Formula; System; Method; Remark; Result
gaseous HfCl3I; -; PBE0-D3(BJ); -; "dipole moment 0.30 D; HOMO energy -8.40 eV; calculated HOMO-LUMO gap 6.15 eV; zero-point energy 11.0 kJ/mol; standard entropy at 298 K 396 J/(mol K); harmonic wavenumber of the strongest infrared band 396 cm-1"
gaseous P(SiH3)Cl2; -; PBE0-D3(BJ); -; "dipole moment 1.54 D; HOMO energy -7.30 eV; calculated HOMO-LUMO gap 5.77 eV; zero-point energy 75.4 kJ/mol; standard entropy at 298 K 346 J/(mol K); harmonic wavenumber of the strongest infrared band 866 cm-1"
an isolated pair of neutral Br and Sn atoms; lowest electronic state found, positive if the Sn end is positive; scalar-relativistic r²SCAN; -; "dipole moment (1.3 Å apart) -2.69 D; dipole moment (1.4 Å apart) -2.71 D; dipole moment (1.5 Å apart) -2.62 D; dipole moment (1.6 Å apart) -2.43 D; dipole moment (1.8 Å apart) -1.73 D; dipole moment (2 Å apart) -0.76 D"
gaseous NC4H8; name: the neutral radical of the pyrrolidino ligand; ωB97M-V without VV10//ωB97X-D3(BJ); -; dipole moment 1.98 D
gaseous Ir(iPr-amd)(CO); name: carbonyl(N,N'-diisopropylacetamidinato)iridium; ωB97M-V without VV10//ωB97X-D3(BJ); -; dipole moment 4.58 D
gaseous MgC11H21NO3, the monomer of Mg2(dmamp)2(acac)2; from the crystal with space group P-1, 1 formula unit per primitive cell; rev-vdW-DF2; -; "dipole moment 4.99 D; lowest harmonic wavenumber 10 cm-1"
isolated system of one neutral calcium atom and one neutral cadmium atom; lowest electronic state found, positive if the Cd end is positive; scalar-relativistic r²SCAN; -; "dipole moment (0.6 Å apart) -3.84 D; dipole moment (0.7 Å apart) -3.03 D; dipole moment (0.8 Å apart) -3.07 D; dipole moment (0.9 Å apart) -3.77 D; dipole moment (1 Å apart) -4.72 D; dipole moment (1.1 Å apart) -5.60 D"
gaseous MoO(NHSi(NH2)3)(OH)Br2; -; ωB97X-V; -; dipole moment 7.82 D
gaseous WI; name: tungsten monoiodide; ωB97M-V without VV10//ωB97X-D3(BJ); -; dipole moment 3.42 D
gaseous Ti(C8H11)2Cl2 (C8H11 has SMILES Cc1c[c-](C)cc1C); from the crystal with space group C2/c, 2 formula units per primitive cell; rev-vdW-DF2; -; "dipole moment 4.64 D; mean Ti-Cl bond length 2.333 Å; mean Ti-C bond length 2.427 Å"
gaseous Y(C5Me5)2(C6H8N) (C6H8N has SMILES Cc1ccc(C)[n-]1); from the crystal with space group P21/c, 4 formula units per primitive cell; rev-vdW-DF2; -; "dipole moment 3.45 D; mean Y-N bond length 2.280 Å; mean Y-C bond length 2.665 Å"
gaseous SnCl3(NEtMe); name: trichloro(ethylmethylamido)tin; ωB97M-V without VV10//ωB97X-D3(BJ); -; dipole moment 3.16 D
gaseous Ru(CO)2(PF3); name: dicarbonyl(trifluorophosphine)ruthenium; ωB97M-V without VV10//ωB97X-D3(BJ); -; dipole moment 2.59 D
gaseous GaCl3(NH3); -; PBE0-D3(BJ); -; "dipole moment 6.05 D; HOMO energy -8.64 eV; calculated HOMO-LUMO gap 7.38 eV; zero-point energy 112.8 kJ/mol; standard entropy at 298 K 382 J/(mol K); harmonic wavenumber of the strongest infrared band 1237 cm-1"
isolated system of one neutral magnesium atom and one neutral tin atom; lowest electronic state found, positive if the Sn end is positive; scalar-relativistic r²SCAN; -; "dipole moment (1.1 Å apart) -0.96 D; dipole moment (1.2 Å apart) -1.19 D; dipole moment (1.3 Å apart) -1.41 D; dipole moment (1.4 Å apart) -0.55 D; dipole moment (1.5 Å apart) -0.80 D; dipole moment (1.6 Å apart) -1.09 D"
gaseous Y(EtCp); name: (ethylcyclopentadienyl)yttrium; ωB97M-V without VV10//ωB97X-D3(BJ); a ground state's spin is unsure; dipole moment 1.35 D
gaseous Ta(C2H6Te)Cl5 (C2H6Te has SMILES C[Te]C); from the crystal with space group Cmc21, 2 formula units per primitive cell; rev-vdW-DF2; -; "dipole moment 4.95 D; lowest harmonic wavenumber 35 cm-1; mean Ta-Cl bond length 2.331 Å; mean Ta-Te bond length 3.027 Å"
gaseous W(SiCl(OSiH3)2)Cl4; -; ωB97X-D3(BJ); -; dipole moment 2.09 D
gaseous SiBr4; -; PBE0-D3(BJ); -; "dipole moment 0.00 D; HOMO energy -8.65 eV; calculated HOMO-LUMO gap 6.90 eV; zero-point energy 13.7 kJ/mol; standard entropy at 298 K 375 J/(mol K); harmonic wavenumber of the strongest infrared band 494 cm-1"
gaseous V(C5H5)2; from the crystal with space group P21/c, 2 formula units per primitive cell; rev-vdW-DF2; -; "dipole moment 0.00 D; lowest harmonic wavenumber 10 cm-1; mean V-C bond length 2.263 Å"
isolated system of one neutral iron atom and one neutral yttrium atom; lowest electronic state found, positive if the Y end is positive; scalar-relativistic r²SCAN; -; "dipole moment (1.2 Å apart) 3.06 D; dipole moment (1.3 Å apart) 3.18 D; dipole moment (1.4 Å apart) 3.14 D; dipole moment (1.5 Å apart) 3.03 D; dipole moment (1.6 Å apart) 2.96 D; dipole moment (1.8 Å apart) 1.97 D"
isolated system of one neutral helium atom and one neutral cadmium atom; lowest electronic state found, positive if the Cd end is positive; scalar-relativistic r²SCAN; -; "dipole moment (0.7 Å apart) -2.84 D; dipole moment (0.8 Å apart) -3.80 D; dipole moment (0.9 Å apart) -4.46 D; dipole moment (1 Å apart) -4.64 D; dipole moment (1.1 Å apart) -4.51 D; dipole moment (1.2 Å apart) -4.25 D"
gaseous Ni(O)H; name: hydridooxonickel; ωB97M-V without VV10//ωB97X-D3(BJ); a ground state's spin is unsure; dipole moment 1.45 D
gaseous SiF(OH)(OSiH3)2; -; ωB97X-D3(BJ); -; dipole moment 1.27 D